a free-standing (010) slab of polar orthorhombic (Pca21) ZrO2 with 6 cation layers (polar c direction, nothing adsorbed, each 54 Å² 2×1 cell with 1 O vacancy and 2 Y in place of Zr, Y in the second cation plane from the top) was studied in PBEsol on r2SCAN+rVV10 geometries (remark: the same calculation in r2SCAN+rVV10 missed its lab check; the doped film is only metastable; the doped film is only metastable with the dopants in the middle; includes a rearrangement of a face with the dopants in the middle), where its segregation energy from the film's middle (negative if favorable) equals 0.186 eV per Y.
Be hopping between interstitial positions in BN (F-43m, cubic) (path: the lowest for long-range travel, charge +2) was studied in HSE06 (remark: not checked against measurements), where its lowest principal value of the saddle's elastic dipole less the ground state's orientation average (positive if it expands the crystal) equals -4.8 eV, its middle principal value of the saddle's elastic dipole less the ground state's orientation average (positive if it expands the crystal) equals 5.7 eV and its highest principal value of the saddle's elastic dipole less the ground state's orientation average (positive if it expands the crystal) equals 5.7 eV.
Within r2SCAN-D4/SMD//B3LYP-D4, the aqueous cleavage of the Si-H bond of Si(CH3)3-H (a cluster model of hydrogen-rich SiC or SiCO) by HF (3 additional explicit water molecules, 1 M etchant, direct pathway without adduct formation) (remark: this method missed its lab check) is found to have a Gibbs energy barrier at 25 °C (largest rise from the reactants or any minimum reached first) of 116.8 kJ/mol and a log10 of the Eyring rate per bond in s⁻¹ (25 °C, 1 mol/L of etchant) of -7.7.
An O atom (bonded to 1 In, 1 Ga and 2 Zn; 3.13 Å from the defect) at an O vacancy holding two H (charge 0; as two H on metals; the missing O was bonded to 1 Ga and 3 Zn; nearest metals Ga at 1.6 Å, Zn at 2.1 Å, Zn at 2.2 Å, Zn at 2.7 Å and Zn at 3.4 Å) in In-Ga-Zn oxide (amorphous, 1:3:6 metal atomic ratio) was studied in r2SCAN (remark: not checked against measurements; a learned potential made the glass; with the core hole its sign may differ), where its initial-state O 1s binding-energy shift (relative to its element's mean in the defect-free film) equals -0.24 eV and its initial-state O 1s binding-energy shift (relative to the same atom without the defect) equals -0.23 eV.
2H-MoS2 (P63/mmc) with W on 4.17% of the Mo sites (7.7×10²⁰ cm⁻³) (bulk layered crystal, periodic array of neutral dopants, at the undoped r2SCAN+rVV10 lattice, no spin-orbit coupling) was studied in r2SCAN on r2SCAN+rVV10 geometries (remark: not checked against measurements), where its number of free carriers per dopant in the host's bands equals 0.00.
Within PBE0-D3(BJ)/SMD//B3LYP-D4 with no outer waters, the aqueous conversion of [Zr(H3SiO4)(OH)2(H2O)3]⁺ (distorted octahedral, singlet, ligand bound by 1 O, protonated at O ×3) to [Zr(H3SiO4)(OH)2(H2O)5]⁺ (dodecahedral, singlet, ligand bound by 1 O, protonated at O ×3) (balanced by liquid water; ligand, in any protonation state: silicate) (remark: not checked against measurements) is found to have a standard Gibbs energy change at 25 °C of 50.4 kJ/mol.
Within DD-PBE0, Cl on O's site in amorphous In-Ga-Zn oxide (In:Ga:Zn = 4:2:3) (remark: a learned potential made the glass; not checked against measurements; a lower hop is often missed; one hop doesn't show how mobile it is) is found to have a standard deviation over sites of the lowest single-hop barrier (charge +1, Cl moves to another place) of 0.52 eV.
gaseous Mg(NEtMe)(OH) (name: (ethylmethylamido)(hydroxo)magnesium) was studied in G0W0@ωB97X-D3(BJ)//ωB97X-D3(BJ) (remark: not checked against measurements), where its binding energy of occupied level 14 (counted from the highest, with levels of like energy grouped) equals 24.1 eV, its binding energy of occupied level 15 (counted from the highest, with levels of like energy grouped) equals 26.8 eV and its binding energy of occupied level 16 (counted from the highest, with levels of like energy grouped) equals 29.1 eV.
gaseous SnH(NMe2)2 (name: bis(dimethylamido)hydridotin) was studied in binary-encounter-Bethe (BEB) theory on G0W0 levels//ωB97X-D3(BJ) (remark: not checked against measurements), where its electron-impact ionization rate coefficient (Maxwellian electrons, kT = 2 eV) equals 1.2e-15 m³/s, its electron-impact ionization rate coefficient (Maxwellian electrons, kT = 3 eV) equals 7.1e-15 m³/s, its electron-impact ionization rate coefficient (Maxwellian electrons, kT = 5 eV) equals 3.8e-14 m³/s and its electron-impact ionization rate coefficient (Maxwellian electrons, kT = 10 eV) equals 1.7e-13 m³/s.
Pt substituting for Sc (PtSc) in ScAl7N8 (Cm, monoclinic) (chemically ordered alloy, elemental reservoirs (Δμi = 0 for all species)) was studied in HSE06 (remark: a hybrid suits this metal reservoir poorly; not checked against measurements), where its formation energy with Fermi level at valence band top (charge -1) equals 10.57 eV, its formation energy with Fermi level at valence band top (charge -2) equals 14.27 eV and its formation energy with Fermi level at valence band top (charge -3) equals 18.58 eV.
Within harmonic transition-state theory on r2SCAN+rVV10//rev-vdW-DF2, the reaction MoO2(acac)2* → MoO2(CH3C(O)CC(CH3)O)(acac)* + H* on Mo(110) precovered with 4.6 H per nm² (1.75 nm² cell, acac: acetylacetonate) (remark: the same calculation in rev-vdW-DF2 missed its lab check on clean surfaces' barriers; an adsorbed state may be short-lived; may be too fast, as any rise to the separated fragments isn't counted) is found to have a log10 of the forward rate constant in s⁻¹ (200 °C) of 6.4, a log10 of the forward rate constant in s⁻¹ (300 °C) of 7.6 and a log10 of the forward rate constant in s⁻¹ (400 °C) of 8.4.
Within HISS, near-interface Ga vacancy in a pseudomorphic Al0.5Ga0.5N/GaN(0001) heterostructure (1.0 Å into GaN from interface 1, Ga-face (0001) GaN against Al0.5Ga0.5N, site bonded to 4 N, EF at the GaN VBM, μ_Ga from α-Ga) (remark: one site in one model; the defect moves or rebonds away from this site; includes a wider rearrangement of the stack; a hybrid's energy for a metal is a doubtful reference; not checked against measurements) is found to have a formation energy (charge +3) of 5.01 eV.
Interstitial O in C (Fd-3m) (neutral) was studied in r2SCAN + T-matrix (remark: not checked against measurements; rough, as an atom is too loosely held to be harmonic), where its lowest resonant phonon-scattering frequency (sharp or broad, from the scattering phase shifts) equals 3.6 THz.
The Li-S pair (LiGa–SO) in beta-Ga2O3 (charge +1, spin 1/2, on the Ga site with 4 O at a mean 1.84 Å and the O site with 3 Ga at a mean 1.91 Å, about C1 symmetry, nucleus: Ga with 4 O at 1.81 to 1.94 Å, 2.94 Å from the atom with the most spin) was studied in PBEsol on HSE06 geometries (remark: this charge is never the stable one; the isotropic part lacks core polarization), where its isotropic ⁶⁹Ga hyperfine coupling a equals 25.9 MHz and its axial ⁶⁹Ga hyperfine coupling b (A∥ = a + 2b) equals 3.14 MHz.
a single Ir interstitial in amorphous SiOₓ, x = 1.5 (averaged over the lowest-energy site in each cell) was studied in r2SCAN+rVV10 on r2SCAN geometries (remark: not checked against measurements; the glass is a bond-switching model; inside a band), where its transition level above valence band (+3/+2) equals -1.01 eV and its transition level above valence band (+2/+1) equals -0.75 eV.
Within rev-vdW-DF2, the band of the rock of CH3 bonded to In (the higher in wavenumber of 2 such; 2 modes per cell) at the reacting site after the step O-H* + InMe3 → O-InMe2* + CH4 on hydroxylated (-111) surface of monoclinic HfO2 with 2.3 terminal OH/nm² and 2.3 bridging OH/nm² (cell area 1.3 nm²) (remark: not checked against measurements; the product may have lower forms) is found to have an infrared intensity (per cell, field normal to the surface) of 33 km/mol.
Within r2SCAN+rVV10 with spin–orbit coupling, Se on S's site in free-standing monolayer SnS (puckered) (remark: an unsure charge correction; such values missed their lab check) is found to have a transition level above valence band (0/-2) of 2.18 eV, a transition level below conduction band (0/-2) of -0.40 eV, a transition level relative to the vacuum level (0/-2) of -2.78 eV, a transition level above valence band (+2/0) of -0.31 eV, a transition level below conduction band (+2/0) of 2.10 eV and a transition level relative to the vacuum level (+2/0) of -5.27 eV.
Within r2SCAN on HSE06 geometries, Ge on Zr's site next to Ge on Zr's site in monoclinic ZrO2 (P21/c) (charge +1, spin 1/2, about Ci symmetry, nucleus: O with 3 Zr at 2.09 to 2.19 Å, 2.5 Å from the atom with the most spin, mean of 2 alike) is found to have a quadrupole coupling eQVzz/h of ¹⁷O of -1.31 MHz and a net spin on the atom (in its Voronoi cell) of 0.018 electrons.
an O vacancy with 2 N in place of 2 O beside it near the interface of monoclinic HfO2(001) on amorphous SiO2 (defect depth 0.7 Å from interface 1, host m-HfO2) was studied in r2SCAN (remark: one site in one model; a metastable level in HSE06; involves a charge at which two N have bonded as N2 or its anion; the defect moves or rebonds away from this site; the same calculation in HSE06 missed its lab check), where its transition level above valence band of monoclinic HfO2 (+5/+4) equals 1.29 eV.
Within DD-RSH-CAM, Mn substituting for Al (MnAl) in Al8SbAs7 (F-43m, cubic) (ordered alloy, 16e site, 3 As + 1 Sb neighbours at a mean 2.49 Å) (remark: this method missed its lab check on levels) is found to have a zero phonon line (electron capture at charge 0) of 1.17 eV, a relaxation energy (electron capture at charge 0) of 0.14 eV, a mean phonon energy (electron capture at charge 0) of 35 meV, a lower bound on the Huang Rhys factor (electron capture at charge 0) of 4.1, a classical barrier to nonradiative capture (electron capture at charge 0) of 1.85 eV and an emission peak if radiative (electron capture at charge 0) of 1.02 eV.
A Zr atom (in C8H25N4Zr; bonded to 4 N, and to 2 O of the surface) of reacted Zr(NMe2)4 (turned into C8H25N4Zr (with H from the slab, on O)) on amorphous Al2O3 with 7.2 OH per nm² (coverage 0.45 per nm²) was studied in HSE06 ΔSCF on r2SCAN+rVV10 geometries (remark: its lab check passed, but had no case like this; one small patch, and a learned potential made the glass; the surface is metastable, as it has a lower form; its calibration, in a metal, may not carry over; other products may be lower; less sure for a transition metal in a compound), where its core-level Zr 3d5/2 binding energy (from the vacuum level of the adsorbate-free surface, calibrated to one measured line) equals 185.39 eV.
Within HSE06-D3(BJ)//r2SCAN+rVV10 with a ωB97M-V cluster correction, the etch step (*N)2(*NH)Si(OCH3) + HCl(g) → (*N)2(*NH)SiCl + CH3OH(g) (HCl replacing OCH3) on β-Si3N4(0001) with 6.0 NH2 and 6.0 NH per nm² (1.50 nm² cell) (remark: r2SCAN+rVV10 missed its lab check on barriers; a higher saddle may lie on the way; a proton is already shared or passed in the adsorbed state; the saddle may be that of another motion) is found to have an activation barrier (from the adsorbed state) of 2.40 eV.
The Al-La pair (AlZr–LaHf) in HfZrO4 (Pc, monoclinic) (-2 charge state, polar o-phase, Hf and Zr ordered on alternate (001) planes) was studied in r2SCAN, where its Bader charge of O (mean over 2 atoms 3.1 Å from the defect's centre, the higher in value of 2 sorts there) equals -1.34 e, its Bader charge of O (one atom 3.2 Å from the defect's centre) equals -1.32 e, its Bader charge of O (one atom 3.4 Å from the defect's centre) equals -1.43 e, its Bader charge of O (one atom 3.6 Å from the defect's centre) equals -1.42 e, its Bader charge of Hf (one atom 3.6 Å from the defect's centre) equals 2.62 e and its Bader charge of O (one atom 4.0 Å from the defect's centre) equals -1.33 e.
An O atom (bonded to 1 Ga and 3 Zn; 3.03 Å from the defect) at interstitial H (charge +1; as a hydroxyl; nearest metals Ga at 2.4 Å, Zn at 2.4 Å, Zn at 2.5 Å, Zn at 2.9 Å and Zn at 3.0 Å) in amorphous Ga-Zn oxide (Ga:Zn = 1:2) was studied in r2SCAN (remark: such values missed their lab check; a learned potential made the glass; includes a lasting rearrangement of the glass; the sign means little, as η is near 1), where its quadrupole coupling C_Q of ¹⁷O equals -2.44 MHz and its field-gradient asymmetry η equals 0.94.
Within DD-RSH-CAM, a Rh substitutional on Dy in cubic Dy2O3 (8a site, CN = 6 (O), d_avg = 2.28 Å) is found to have an emission width at 300 K (electron capture at charge +1) of 0.66 eV.
A substitutional Bi dopant (BiSi) in c-Si (charge 0, spin 1/2, about Td symmetry, nucleus: Si with 4 Si at 2.36 Å, 3.86 Å from the atom with the most spin, mean of 12 alike) was studied in r2SCAN on HSE06 geometries (remark: the cell is far too small for this state), where its net spin on the atom (in its Voronoi cell) equals 0.010 electrons.
the aqueous [TiF(OH)3(H2O)2]⁰/⁻ redox couple was studied in r2SCAN-D4/SMD//B3LYP-D4 with no outer waters and a literature proton hydration energy (remark: the same calculation in ωB97M-V/SMD missed its lab check; the method's mean absolute error on like measurements is 0.26 V), where its standard reduction potential vs SHE equals -1.60 V.
Within RPBE at r2SCAN's lattice, the B-Mn pair (BGa–MnGa) in alpha-GaN (charge state -1, C1 symmetry) is found to have a bond length B-N (the shortest at the defect) of 1.587 Å.
Within ωB97M-V//ωB97X-D3(BJ), the protolytic cleavage of a ligand from ZrCl4 by CH3CH(CH3)OH yielding Zr(CH3CH(CH3)O)Cl3 and HCl in the gas phase (remark: this method missed its lab check on activation energies) is found to have an activation enthalpy at 298 K (from separated reactants, singlet path) of -8.5 kJ/mol.
zinc blende GaN with Zn on 25% of the cation sites and Ge on 25% of the cation sites (stress-free, one quasi-random Ga24Zn12Ge12N48 cell) was studied in r2SCAN (remark: not checked against measurements), where its energy relative to the wurtzite phase equals 1.7 meV per formula unit.
Within PBEsol on r2SCAN geometries, Zr substituted at the Ru position in non-crystalline Ru80P20 (site-averaged) (remark: not checked against measurements; a learned potential made the glass; other atoms move most in some hops; some hops end in hardly any well; only 2 sites gave a value; sites were chosen for an easy hop of the host's atom) is found to have a barrier to hop into a neighbouring Ru vacancy of 0.44 eV.
The Ar interstitial (Ar_{i}) in TiC (Fm-3m, cubic) (alternative low-energy site, Ar kicks out a host C atom and occupies its site, coordinated by 6 Ti and 13 C, 0.06 Å from the nearest ideal C position, with host C displaced off-lattice) was studied in r2SCAN, where its vibrational energy ħω of Ar in the fixed host (lowest of three modes) equals 34 meV, its vibrational energy ħω of Ar in the fixed host (middle of three modes) equals 35 meV and its vibrational energy ħω of Ar in the fixed host (highest of three modes) equals 36 meV.